First-principles data

revPBE predicts that CsCl-type CoSi [Pm-3m] (remark: doubtful: it includes the strain energy of another functional's geometry) has an energy relative to the P213 structure of 202.5 meV/atom.
SCAN gives NiSi [P63/mmc] (remark: doubtful: it includes the strain energy of another functional's geometry) an energy relative to the P213 structure of -1.18 meV/atom.
optB88-vdW predicts that MnSi [P63/mmc] (started as wurtzite) (remark: doubtful: it includes the strain energy of another functional's geometry) has an energy relative to the P213 structure of 647.0 meV/atom.
PBE predicts that OsSi [P63/mmc] (started as NiAs type) has an energy relative to the P213 structure of 316.9 meV/atom.